First-principles data

compound  space group  case  theory  remark  result  experimental value
gallium selenide (11-20)  P63/mmc  3.8-Å-thick slab  PBE  -  density of states within about 0.4 eV of the Fermi energy 0.421 states/eV per atom  -
Mg3CuO4  Pm-3m  -  SCAN  -  density of states within about 0.4 eV of the Fermi energy 0.166 states/eV per atom  -
RuNi  R-3m  -  SCAN  -  density of states within about 0.4 eV of the Fermi energy 1.231 states/eV per atom  -
FeCo2NiPd4  Pm  -  PBEsol  -  density of states within about 0.4 eV of the Fermi energy 1.055 states/eV per atom; spin polarization ratio near the Fermi energy -61.68 %; largest on-site spin moment 2.923 μB; excess enthalpy over a mechanical mixture of Pm FeCo2Ni5 and Pm FeCo2Pd5 36.65 meV/atom  -
V2Mn  P-3m1  Fe substituting for Mn, 1 in 9  LDA  -  density of states within about 0.4 eV of the Fermi energy 0.858 states/eV per atom  -
hafnium diselenide  -  phosphorus-on-selenium substitution (P_Se) in a sheet, x_P = 12.5%  PBEsol  -  density of states within about 0.4 eV of the Fermi energy 0.268 states/eV per atom  -
MoAl2  Cmmm  cadmium-on-aluminum substitution (Cd_Al) (site 2 of 3), 1/36 substitution  r²SCAN  -  density of states within about 0.4 eV of the Fermi energy 0.594 states/eV per atom  -
niobium dioxide  Fddd  -  r²SCAN  -  density of states within about 0.4 eV of the Fermi energy 0.234 states/eV per atom  -
Ge2SbGaTe5  P3m1  -  LDA  -  density of states within about 0.4 eV of the Fermi energy 0.400 states/eV per atom  -
A15 Nb3Sb  -  -  r²SCAN  -  density of states within about 0.4 eV of the Fermi energy 0.684 states/eV per atom; shear modulus (VRH average) 86.88 GPa; aggregate Young's modulus Y (VRH) 224.6 GPa; single-crystal elastic constant C11 330.4 GPa; single-crystal elastic constant C12 105.7 GPa; single-crystal elastic constant C44 73.08 GPa  -
Li15ZnSi8  R3m  -  LDA  -  density of states within about 0.4 eV of the Fermi energy 0.195 states/eV per atom  -
CoNiSi4  P4/nmm  -  PBEsol  -  density of states within about 0.4 eV of the Fermi energy 0.185 states/eV per atom  -
SnSi2  P3m1  neutral antisite silicon on the tin sublattice (Si_Sn) (site 2 of 4), simulation box of 36 atoms  PBEsol  -  density of states within about 0.4 eV of the Fermi energy 0.098 states/eV per atom  -
PtCuAl4  R-3m  gallium-on-aluminum substitution (Ga_Al) (10-fold site), 1/16 substitution  PBE  -  density of states within about 0.4 eV of the Fermi energy 0.344 states/eV per atom  -
VC  Immm  -  PBE  -  density of states within about 0.4 eV of the Fermi energy 0.569 states/eV per atom; isotropically averaged Drude plasma energy 6.069 eV; bulk resistivity × MFP, directional mean 6.442 10⁻¹⁶ Ω m²  -
NbSnS2  P63/mmc  Al substituting for Sn, 1 in 8  PBE  -  density of states within about 0.4 eV of the Fermi energy 0.347 states/eV per atom  -
Rh2Ni3Al10  P4/mmm  -  PW91  -  density of states within about 0.4 eV of the Fermi energy 0.428 states/eV per atom  -
Pt10GaAlP2  Pmmm  neutral phosphorus vacancy (V_P), simulation box of 28 atoms  PBEsol  doubtful  density of states within about 0.4 eV of the Fermi energy 0.505 states/eV per atom  -
Hf2Ge  I4/mcm  -  PBEsol  -  density of states within about 0.4 eV of the Fermi energy 0.439 states/eV per atom  -
Hf3Zr2S5Te5  P3m1  -  PBE  doubtful  density of states within about 0.4 eV of the Fermi energy 0.213 states/eV per atom  -
NbSSe  -  Ta substituting for Nb in a sheet, under +1% of biaxial strain in its plane, 8.33% Ta  PBE  doubtful  density of states within about 0.4 eV of the Fermi energy 0.692 states/eV per atom  -
Ru2Al3  I4/mmm  -  LAK  -  density of states within about 0.4 eV of the Fermi energy 0.261 states/eV per atom  -
B1 cadmium oxide  -  indium-on-cadmium substitution (In_Cd), 1/16 substitution  LDA  -  density of states within about 0.4 eV of the Fermi energy 0.035 states/eV per atom  -
Hf3SSe4Te  P3m1  -  optB88-vdW  -  density of states within about 0.4 eV of the Fermi energy 0.147 states/eV per atom  -
hexagonal manganese telluride  -  -  PBE  -  density of states within about 0.4 eV of the Fermi energy 0.282 states/eV per atom; largest on-site spin moment 4.053 μB  ordered moment = 5 μB (NiAs type, for Mn)
TaNbC  P2/m  O substituting for C (next to 4 Nb and 2 Ta), 1 in 8  PBEsol  -  density of states within about 0.4 eV of the Fermi energy 0.377 states/eV per atom  -
Sn2Ge3Si3  R3m  -  LDA  -  density of states within about 0.4 eV of the Fermi energy 0.062 states/eV per atom  -
Au2PTe3I2  Pm  -  PBEsol  -  density of states within about 0.4 eV of the Fermi energy 0.320 states/eV per atom  -
YRu3B2  P6/mmm  carbon-on-boron substitution (C_B), x_C = 16.7%  PBEsol  -  density of states within about 0.4 eV of the Fermi energy 0.604 states/eV per atom  -
RuNiSi2  P4/mmm  palladium-on-ruthenium substitution (Pd_Ru), 1/8 substitution  PBEsol  -  density of states within about 0.4 eV of the Fermi energy 0.411 states/eV per atom  -
YNiAl  P-62m  -  LDA  -  density of states within about 0.4 eV of the Fermi energy 0.708 states/eV per atom  -
NbW2  P-3m1  -  PBEsol  -  density of states within about 0.4 eV of the Fermi energy 0.497 states/eV per atom  -